DFT results

Formula, System, Theory, Remark, "Mo 3d5/2 core-level binding energy (CLBE, Fermi-level reference, aligned to one measured peak) [eV]", Mo 3d5/2 BE shift from the substrate signal [eV]
adsorbate-free Mo(110), "surface Mo atom (bonded to 10 Mo, and to F and Si of the adsorbate; level with the adsorbate-free surface's top heavy atom) beside intact adsorbed SiF2, coverage 0.89 × 10¹⁴ cm⁻²", PBEsol ΔSCF on r2SCAN+rVV10 geometries, "its lab check passed, but had no case like this", 227.79, -0.11